Simulation summary

| Compound | Symmetry | Method | Result |
|---|---|---|---|
| (20-23)-oriented HfNbMn3Al surface | P6_3mc | r²SCAN | E_surf 2.35 J/m² |
| LaMn2Ge2 | I4/mmm | r²SCAN | D_calc 6.63 g cm⁻³; E_compound − E_competing phases -131 meV per atom; electronic density of states at the Fermi level N(EF) 0.42 per eV per atom |
| CoSiTe4 | P-3m1 | r²SCAN+rVV10 | heat of formation -0.06 eV per atom |
| CuNi4Se5 | Cmc2_1 | r²SCAN+rVV10 | V/N 16.7 Å³/atom |